| Crystal | System | Functional | Remark | Result |
|---|---|---|---|---|
| amorphous SiO2 film surface with an areal OH density of 4.1/nm² | reaction [C2H3O2]* + Hf(NMe2)4 → NMe2* + [C2H3O2]Hf(NMe2)3 (Hf(NMe2)4 = tetrakis(dimethylamido)hafnium) at a full inhibitor layer of acetic acid (bound by AcOH + OH* → C2H3O2* + H2O; 3.4 per nm²), 1.45 nm² surface unit cell | ωB97M-V//r2SCAN+rVV10 | not checked against measurements; from a constrained structure, not a true saddle; one patch of a glass that a learned potential made; the slab has a lower form | ETS relative to the separated reactants -1.18 eV; transition-state energy relative to the adsorbed state 0.00 eV |
| bare Ru(0001) slab | reaction Ru(EtCp)(NC4H4) → Ru(EtCp)* + NC4H4* (Ru(EtCp)(NC4H4) = (ethylcyclopentadienyl)(pyrrolyl)ruthenium) at a full inhibitor layer of (dimethylamino)trimethylsilane (bound by SiMe3(NMe2) → SiC5H14N* + ½ H2; 1.9 per nm²), less one molecule per cell,, 1.57 nm² surface unit cell | rev-vdW-DF2//r2SCAN+rVV10 | not checked against measurements; from a constrained structure, not a true saddle | ETS relative to the separated reactants -1.07 eV; transition-state energy relative to the adsorbed state 0.93 eV; transition-state destabilization by the inhibitor (positive if raised), inhibited minus uninhibited surface at their respective best sites 2.10 eV |
| amorphous Si3N4 with surface densities of 4.3 NH2 and 4.3 NH per nm² | reaction N-H* + Hf(MeCp)2Me(OMe) → N-Hf(MeCp)2(OMe)* + CH4 (Hf(MeCp)2Me(OMe) = methoxo(methyl)bis(methylcyclopentadienyl)hafnium) at a full inhibitor layer of butanal (bound by butanal → C4H8O*; 0.9 per nm²), 1.16 nm² surface unit cell | optB88-vdW//r2SCAN+rVV10 | not checked against measurements; its edge-sharing tetrahedra may be unusually reactive; one patch of a glass that a learned potential made; the slab has a lower form | ETS relative to the separated reactants -0.29 eV; transition-state energy relative to the adsorbed state 1.12 eV; transition-state destabilization by the inhibitor (positive if raised), inhibited minus uninhibited surface at their respective best sites -0.13 eV; energy change of reaction from isolated reactants to adsorbed products -2.13 eV; ΔE_rxn (separated reactants → separated products) -1.99 eV |